Formula, Symmetry, System, Functional, Remark, Result
SnTa₂O₆, Pbcn, "start: r²SCAN, carriers: holes", "G₀W₀@r2SCAN, with spin-orbit coupling where it matters, at 300 K", -, G0W0 hole density-of-states effective mass 5.17 m_0
AuZn₂, P6̄2m, -, r²SCAN, -, mean atomic volume 15.7 Å³ per atom
TiTaB₂, Pmc2₁, (102) surface plane, r²SCAN, -, surface energy per unit area 3.26 J/m^2
Cs₇CuPb₈, Pa3̄, -, r2SCAN+rVV10, -, mean atomic volume 46.6 Å³ per atom
Ho₃MgBi₅, P6₃/mcm, -, r²SCAN, -, E_f -0.62 eV per atom
Nb₃V₃O₈, P2₁/m, -, r2SCANh, -, E_f -2.60 eV per atom
VMoH₄, P4/mmm, -, r²SCAN, -, "largest atom-resolved magnetic moment 1.32 Bohr magnetons; spontaneous magnetization 0.00 T; absolute value of the spin polarization at EF 0.00 %; lowest energy among non-FM spin configurations, referenced to FM -103 meV per magnetic atom"
Cs2NaInAs2, Ibam, temperature: 300, r2SCAN+rVV10, -, c-axis κ_lat at 300 K from first-principles Boltzmann transport (r²SCAN) 1.91 W/(m K)
Be2B2O5, Cm, -, DD-r2SCANH, -, DD-r²SCANH Eg(min. direct) − Eg(fundamental) 0.00 eV
CoSc₆N₄, I4/mmm, -, r²SCAN, -, bulk elastic modulus 156 GPa
Ag₂SiTe₂Se, Cmc2₁, -, HSEsol, -, calculated smallest valence-to-conduction band separation at the same k-point 1.48 eV; calculated fundamental gap including spin–orbit effects 1.05 eV; D_calc 5.83 g/cc; E_hull (compound itself excluded from the hull) 53 meV/atom
Cs₂AuH₂I, P4/mmm, (111) surface plane, r2SCAN+rVV10, -, surface energy per unit area 0.23 J/m^2
K3Ni5O10, Cm, -, r2SCAN+U, -, G-modulus 36 GPa; Young's modulus 97 GPa
Mg₄P₁₀Te, F4̄3m, -, r²SCAN, -, mean atomic volume 24.0 Å³ per atom
MoTe2, R-3m, "temperature: 600, bands: hse06, carriers: electrons, doping: 19", phonons at Γ and the response to a field (r2SCAN+rVV10), -, "relative permittivity εr (static, AMSET input) 16.3; effective polar optical phonon energy 32 meV"
nitrosyl fluoride, Pnma, -, r2SCAN+rVV10, -, net magnetization 0.00 μ_B/atom
TaNb₅InSn, Pmm2, -, r²SCAN, -, E_f -0.12 eV per atom
Bi₂FeScO₆, P2₁, -, r²SCAN, -, net magnetization 0.00 μ_B/atom
ordered Sn₀.₅Ge₀.₅Te, R3m, temperature: 300, Boltzmann equation in r2SCAN+rVV10, -, directionally averaged lattice thermal conductivity κL at 300 K from the r2SCAN phonon BTE 1.77 W/(m K); smallest principal value of the lattice thermal conductivity tensor at 300 K from the Boltzmann transport equation with r²SCAN 1.39 W/(m K); ratio of maximum to minimum directional lattice thermal conductivity at 300 K from the Boltzmann transport equation with the r2SCAN functional 1.41; mean fractional phonon linewidth at T = 300 K from r²SCAN Boltzmann transport calculations 2.80 %; ratio of coherence conductivity κc to total lattice thermal conductivity κL at 300 K (BTE with the r2SCAN functional) 7.00 %
Ag₂Mg₂Fe(AsO₄)₃, C2/c, temperature: 300, Boltzmann equation in r2SCAN+U, without scattering by spins, "mean phonon thermal conductivity κph at 300 K calculated using r2SCAN with a Hubbard U correction 1.86 W/(m K); lowest directional κL at 300 K (r2SCAN+U, phonon BTE) 1.33 W/(m K); lattice thermal conductivity anisotropy κ_max/κ_min at 300 K (r2SCAN+U, BTE) 1.68"
lutetium scandate, R3̄, (011̄2) surface plane, r2SCAN+rVV10, -, surface energy per unit area 1.53 J/m^2
Lu₃ZrN₄, Cmmm, -, r²SCAN, -, mean atomic volume 12.8 Å³ per atom
Zr₃SeS₅, Pmn2₁, -, "r2SCAN, of the electrons alone, at long wavelengths", -, optical birefringence 0.664; RI 3.019
TiW2C3, P-3m1, -, r²SCAN, -, D_calc 12.18 g/cc; E_hull (compound itself excluded from the hull) 244 meV/atom; E_coh 7.47 eV per atom; DOS(EF) 0.45 per eV per atom